Calculated properties

AlN(10-10), with one NH2 on each top Al and one H on each top N, Al atom (in AlCl2; bonded to 2 Cl, and to 2 N of the surface) of the adsorbed product of the step N-H* + AlCl3 → N-AlCl2* + HCl, coverage 1.08 per nm²; HSE06 ΔSCF on r2SCAN+rVV10 geometries (remark: not checked against measurements; the product may have lower forms); ΔBE(Al 2p3/2) vs. gas-phase AlCl₃ (reference Al bonded to 3 Cl) -3.82 eV
non-crystalline Al₂O₃ carrying 7.2 OH per nm² of surface, surface Al atom (bonded to 5 O, and to S of the adsorbate; 2.0 Å below the adsorbate-free surface's top heavy atom) beside intact adsorbed EtSH, coverage 0.90 per nm²; r2SCAN ΔSCF on r2SCAN+rVV10 geometries (remark: its lab check passed, but had no case like this; one small patch, and a learned potential made the glass; the surface is metastable, as it has a lower form); Al 2p3/2 chemical shift referenced to the substrate's own Al 2p3/2 line 0.63 eV; Al 2p3/2 initial-state shift vs. the substrate line 0.64 eV; final-state component of the Al 2p3/2 CLS (referenced to the substrate line) -0.01 eV
clean NiAl(110) surface, surface Al atom (bonded to 6 Ni and 2 Al, and to O of the adsorbate; 0.2 Å above the adsorbate-free surface's top heavy atom) beside intact adsorbed EtOH, coverage 1.08 per nm²; r2SCAN ΔSCF on r2SCAN+rVV10 geometries (remark: its lab check passed, but had no case like this); Al 2p3/2 chemical shift referenced to the substrate's own Al 2p3/2 line 0.44 eV; Al 2p3/2 initial-state shift vs. the substrate line 0.53 eV; final-state component of the Al 2p3/2 CLS (referenced to the substrate line) -0.09 eV
clean RuAl(110) surface, surface Al atom (bonded to 6 Ru and 3 Al, and to N of the adsorbate; 0.1 Å above the adsorbate-free surface's top heavy atom) beside reacted Sn(NMe2)4 (split into C6H18N3Sn (on Al and Ru) and C2H6N (on Al and Ru)), coverage 1.00 per nm²; PBEsol ΔSCF on r2SCAN+rVV10 geometries (remark: its lab check passed, but had no case like this; other products may be lower); Al 2p3/2 chemical shift referenced to the substrate's own Al 2p3/2 line 0.43 eV
non-crystalline SiO₂ carrying 4.1 OH per nm² of surface, Al atom (in C4H10Al; bonded to 2 C, and to O of the surface) of reacted AlEt3 (split into C4H10Al (on O) and C2H5 (on Si)), coverage 0.69 per nm²; PBEsol ΔSCF on r2SCAN+rVV10 geometries (remark: not checked against measurements; one small patch, and a learned potential made the glass; the surface is metastable, as it has a lower form; other products may be lower); aluminum 2p3/2 binding energy minus that of aluminum bonded to 3 carbon atoms in gaseous AlEt3 0.29 eV